First-principles data

| Crystal | Symmetry | Method | Remark | Result |
|---|---|---|---|---|
| cubic Au1 Ba1 Bi1 Sr1 | F-43m | r2SCAN+rVV10 | - | distance to the next valence band 0.83 eV |
| monoclinic C5H6ClN3 | P21/c | r2SCAN+rVV10 shifted to the HSE06 gap | - | onset of direct absorption at 1 per μm 4.47 eV; computed onset above band gap 0.20 eV; onset of direct absorption at 10 per μm 4.53 eV; direct absorption at 589 nm 0.00 per μm; efficiency of an ideal solar cell 0.5 μm thick by direct absorption 0.0 % |
| hexagonal Cu1 In3 Zr5 | P-62m | DFT (r2SCAN) | - | formation energy -0.3 eV/atom |
| triclinic C5H6N3Br | P-1 | DFT (r2SCAN) | - | r2SCAN gap without the coupling 2.89 eV |
| orthorhombic N1 Si1 Ta3 | Cmcm | DFT (r2SCAN) | - | computed band gap 0.0 eV |
| monoclinic Ni1 Pt1 Te4 | P2/m | r2SCAN+rVV10 | - | states at Fermi level with spin-orbit coupling 0.49 per eV per atom |
| orthorhombic Au6 In1 Mg1 | Amm2 | DFT (r2SCAN) | - | mean interband ε2 from 800 to 2500 nm 38 |
| cubic Ag1 Ba2 Ir1 O6 | Fm-3m | DFT (r2SCAN) | - | interband ε2 (0.5 eV) 14; interband ε2 (0.75 eV) 6.9; interband ε2 (1 eV) 3.5; interband ε2 (1.25 eV) 2.6; interband ε2 (1.5 eV) 1.8; interband ε2 (2 eV) 3.7 |
| orthorhombic N1 Sn2 Ti4 | Pbam | DFT (r2SCAN) | - | interband ε2 (3 eV) 12; interband ε2 (5 eV) 11 |
| trigonal Ni1 O6 Os1 Pb1 | P312 | hybrid DFT (HSE06) | - | computed least direct gap 0.61 eV |
| CrB-type YSi | Cmcm | DFT (r2SCAN) | metallic, and in good metals electrons carry most of the heat | electronic thermal conductivity by Wiedemann Franz at 300 K 31 W/(m K); bulk over shear modulus 1.33; longitudinal sound speed 6.46 km/s; transverse sound speed 3.96 km/s; mean sound speed 4.37 km/s; Debye temperature 466 K; minimum lattice thermal conductivity 1.0 W/(m K) |
| monoclinic Na2 O4 Ru1 | P21/c | DFT (r2SCAN) | - | largest spin moment within a sphere 0.82 μB; best other order less best altermagnet -0.4 meV per magnetic atom |
| tetragonal Ba2 Mo1 O6 Y1 | I4/mmm | r2SCAN+U shifted to the HSE06 gap | - | refractive index at 589 nm (across c) 2.25; refractive index at 589 nm (along c) 2.31 |
| HfRuP | Pnma | DFT (r2SCAN) | - | resistivity times mean free path along worst axis 20.8 ×10⁻¹⁶ Ω m² |
| monoclinic As1 Cu1 O2 | C2 | DFT (r2SCAN) | - | distance to the next valence band 0.31 eV |
| hexagonal Hf1 Mg3 Zr1 | P63mc | DFT (r2SCAN) | - | electrons per atom (filled shells, Hf 5d) 3.4; band centre from the Fermi level (filled shells, Hf 5d) -1.39 eV; electrons per atom (filled shells, Zr 4d) 3.4; band centre from the Fermi level (filled shells, Zr 4d) -1.31 eV |
| triclinic C12H9ClN2S | P-1 | r2SCAN+rVV10 | - | distance to the next valence band 0.23 eV |
| tetragonal B2 C1 La1 Pd2 | I4/mmm | DFT (r2SCAN) | - | wavelength (dip in reflectance) 690 nm; reflectance (dip in reflectance) 33 % |
| tetragonal As1 Cu1 Ni1 | P4/nmm | DFT (r2SCAN) | - | electrons per atom (filled shells, Ni 3d) 8.9; band centre from the Fermi level (filled shells, Ni 3d) -2.19 eV; electrons per atom (filled shells, Cu 3d) 9.7; band centre from the Fermi level (filled shells, Cu 3d) -3.03 eV; electrons per atom (filled shells, As 4s) 1.7; band centre from the Fermi level (filled shells, As 4s) -11.92 eV |
| orthorhombic Ba3 Ge4 Zn4 | Immm | DFT (r2SCAN) | - | elastic constant (C44) 33.8 GPa; elastic constant (C55) 43.7 GPa; elastic constant (C66) 35.9 GPa |
| tetragonal O2 Sc4 Sn3 Y2 | I4/mmm | DFT (r2SCAN) | - | nearest neighbours (Sc–O) 2.21 Å; nearest neighbours (Y–O) 2.42 Å; nearest neighbours (Sc–Sn) 2.95 Å; nearest neighbours (Y–Sn) 3.13 Å |
| SrCuOSe | P63mc | DFT (r2SCAN) | - | elastic constant (C11) 102 GPa; elastic constant (C12) 57.5 GPa; elastic constant (C13) 44.1 GPa; elastic constant (C33) 78.4 GPa; elastic constant (C44) 25.6 GPa |
| orthorhombic Ce1 Mn1 Rb1 Te3 | Cmcm | r2SCAN+rVV10 | - | electron mass (along c) 12 m_e |
| B2 TiFe | - | DFT (r2SCAN) | - | bulk modulus 207 GPa |
| hexagonal Ba1 Pt1 Sb1 | P63/mmc | r2SCAN+rVV10 | - | absorption of a small sphere in water (400 to 700 nm) 30 μm²/μm³; absorption of a small sphere in water (700 to 1350 nm) 4.8 μm²/μm³ |
| tetragonal Mo5 Ti1 V2 | I4/mmm | DFT (r2SCAN) | - | volume 15 Å³/atom |
| monoclinic Cu6 S1 Se2 | C2/m | DFT (r2SCAN) | - | mean Bader charge (Cu) 0.35 e; mean Bader charge (Se) -0.59 e; mean Bader charge (S) -0.89 e |
| Na3LaHo2Se6 | C2/m | r2SCAN+rVV10 | - | mean Bader charge (Na) 0.86 e; mean Bader charge (La) 1.84 e; mean Bader charge (Ho) 1.90 e; mean Bader charge (Se) -1.37 e |
| cubic Ge6 Ho4 Rh7 | Im-3m | DFT (r2SCAN) | - | field gradient Vzz (Ge) 3.45 ×10²¹ V/m²; field gradient's asymmetry (Ge) 0.00; quadrupole coupling size (Ge) 16.4 MHz; highest NQR line (Ge) 2.73 MHz |
| orthorhombic Ga4 Mg3 Y2 | Cmce | DFT (r2SCAN) | - | interband ε2 (0.5 eV) 85; interband ε2 (0.75 eV) 51; interband ε2 (1 eV) 41; interband ε2 (1.25 eV) 41; interband ε2 (1.5 eV) 34; interband ε2 (2 eV) 25 |
| monoclinic S5 Sb3 Tl1 | P21/c | r2SCAN+rVV10 shifted to the HSE06 gap | - | refractive index at 589 nm (at 18° from a) 3.51; refractive index at 589 nm (along b) 3.63; refractive index at 589 nm (at 41° from c) 4.28 |
| tetragonal As1 O1 Se2 Y1 | P4/nmm | r2SCAN+rVV10 | - | field gradient Vzz (O) 1.62 ×10²¹ V/m²; field gradient's asymmetry (O) 0.00; quadrupole coupling size (O) 1.01 MHz; highest NQR line (O) 0.302 MHz |